Computed values

SrNiAgGe in P4/nmm by PET-OMat-S (machine-learned potential) → elastic constant C44 16.71 GPa, Poisson's ratio (Hill average) 0.322, longitudinal speed of sound in a polycrystal 3.429 km/s, transverse speed of sound in a polycrystal 1.756 km/s, elastic Debye temperature 208.0 K
NiAs-type SnCu in P63/mmc, Al substituting for Sn, 1 in 16 by DFT-PBEsol → density of states within about 0.4 eV of the Fermi level 0.291 states/eV per atom
MgSc5Pt4 in P4/mmm, Vac(Mg)⁰ defect, relative to the pure elements, supercell of 40 atoms by PET-OMat-S (machine-learned potential) → defect formation energy 1.26 eV
Sr8MgIn2 in Immm, (001) surface, 16.1 Å film by PET-OMat-S (machine-learned potential) → surface energy 0.40 J/m2
InAl3As3P in Pm by DFT-r2SCAN → volume 23.5 Å³/atom
cubic double perovskite strontium aluminum tantalate, In(Sr) defect, 1 in every 8 substituted by DFT-HSE06 → substitution energy 6.11 eV
(100)-oriented AgSn5 surface in Cmmm, slab thickness = 5.0 Å by DFT-PBEsol → surface energy 0.34 J/m2
Ti4GaAlN2 in P-6m2, O(i)⁰ defect, calculated in a cell of 32 atoms by DFT-HSE06 → density of states within about 0.4 eV of the Fermi level 0.304 states/eV per atom
(100)-oriented GaAl4N5 surface in I-4, slab thickness = 7.0 Å by DFT-PBEsol → surface energy 4.10 J/m2
(110)-oriented CsNa2Bi surface in Fm-3m, slab thickness = 11.5 Å by DFT-PBEsol → electron affinity 2.32 eV
In7GeN6As2 in Pmm2, far configuration by DFT-r2SCAN → shortest distance between the two Ge atoms 5.194 Å
RuNi4 in I4/m by PET-OMat-S (machine-learned potential) → energy of formation 0.07 eV/atom
NaAuO2 in P21/m, neutral Au vacancy, 32-atom cell by DFT-PBEsol → mean outward shift of the defect site's first shell of neighbours 0.184 Å, largest shift of a host atom 0.333 Å
Rb2PbSn2Se4 in C2/m by DFT-HSE06 → volume 33.3 Å³/atom
AuAg2SiSe4 in I-42m, (100) surface, 11.5 Å film by BEEF-vdW → ionization energy 5.96 eV
La3AuZn2 in P4/mmm, (110) surface, 7.9 Å film by DFT-PBEsol (remark: doubtful) → density of states within about 0.2 eV of the Fermi level 1.110 states/eV per atom